DFT results

formula, case, functional, remark, result
non-crystalline In-Ga oxide of metal composition In:Ga = 1:5, O vacancy holding two H (charge +2), DFT (r2SCAN), not checked against measurements; a learned potential made the glass; with the core hole its sign may differ; some sites include a lasting rearrangement of the glass, "scatter (1σ) of the initial-state O 1s binding-energy shift among 9 sites, each averaged over the non-hydroxyl O within 4 Å of the defect, relative to the same atoms without it 0.08 eV"
"In-Ga-Zn oxide (amorphous, 1:1:4 metal atomic ratio)", interstitial H (charge -1), DFT (r2SCAN), not checked against measurements; a learned potential made the glass; with the core hole its sign may differ; some sites include a lasting rearrangement of the glass; most sites probably have a lower form, "1σ spread of the initial-state O 1s core-level shift over 24 defect sites, each averaged over all O within 4 Å of the defect, referenced to the same atoms without the defect 0.09 eV"